Calculated properties

[r2SCAN shifted to the HSE06 gap] NaDyS2 (R-3m): index of refraction at 589 nm for light polarized perpendicular to the c-axis = 2.35, refractive index at 589 nm for light polarized along c = 2.22
[r2SCAN+rVV10] SnH2I2 (C2/m): mh* along b = 0.54 m_0, hole eff. mass (7° from [10−1]) = 0.62 m_0, hole eff. mass (7° from [101]) = 1.7 m_0